Simulation summary

Q: What does GFN1-xTB (tight binding) give for GaAl2P3 (C222, No. 21) ((010) in-plane biaxial strain of -3%, no out-of-plane cell relaxation)?
A: The energy relative to the unstrained cell is 20.11 meV/atom and the mean in-plane stress, positive in tension is -5.382 GPa.

Q: What does GFN1-xTB (tight binding) give for wurtzite GaN (P63mc) (-0.5% biaxial strain in the (0001) plane)?
A: The energy relative to the unstrained cell is 0.438 meV/atom and the mean in-plane stress, positive in tension is -1.081 GPa.

Q: What does EAM (force field) give for PdAu (R-3m, No. 166) (biaxial ε∥ = +2.25%, (10-10) plane)?
A: The energy relative to the unstrained cell is 8.106 meV/atom and the mean in-plane stress, positive in tension is 3.534 GPa.

Q: What does SevenNet-l3i5 (machine-learned potential) give for SrNb2C2 (P2/m) (+2% biaxial strain in the (010) plane)?
A: The energy relative to the unstrained cell is 9.996 meV/atom and the mean in-plane stress, positive in tension is 4.305 GPa.

Q: What does WC give for cubic perovskite SrNbO3 (biaxial ε∥ = -0.5%, (001) plane)?
A: The energy relative to the unstrained cell is 0.777 meV/atom and the mean in-plane stress, positive in tension is -2.022 GPa.

Q: What does PET-OMat-S (machine-learned potential) give for Hf5Co4Ni (P4/mmm, No. 123) (biaxial ε∥ = +2%, (001) plane)?
A: The energy relative to the unstrained cell is 8.230 meV/atom and the mean in-plane stress, positive in tension is 4.142 GPa.

Q: What does rigid-ion Morse (force field) give for ordered BaTi0.5Zr0.5O3 (P4/mmm, No. 123) (-2% uniaxial deformation along [100])?
A: The energy relative to the unstrained cell is 4.693 meV/atom and the uniaxial stress, positive in tension is -5.498 GPa.

Q: What does PET-OMat-S (machine-learned potential) give for NbAs (niobium arsenide) (I41md, No. 109) (biaxial ε∥ = +3%, (100) plane)?
A: The energy relative to the unstrained cell is 19.79 meV/atom and the mean in-plane stress, positive in tension is 5.855 GPa.

Q: What does PBEsol give for V2W3 (C2/m, No. 12) (+1.2% uniaxial deformation along [001]) (remark: doubtful)?
A: The energy relative to the unstrained cell is 1.268 meV/atom.

Q: What does WC give for PbSiS3 (R3c, No. 161) (+1% uniaxial deformation along [0001])?
A: The energy relative to the unstrained cell is 0.061 meV/atom and the uniaxial stress, positive in tension is 0.118 GPa.

Task: estimate the PBEsol result for ordered Cd0.5Hg0.5Te (P-4m2, No. 115) (+2% uniaxial deformation along [100]).
Answer: energy relative to the unstrained cell 1.495 meV/atom and uniaxial stress, positive in tension 0.750 GPa

Task: estimate the rigid-ion Morse (force field) result for cubic perovskite BTO (-1.6% uniaxial deformation along [110]).
Answer: energy relative to the unstrained cell 2.472 meV/atom and uniaxial stress, positive in tension -3.907 GPa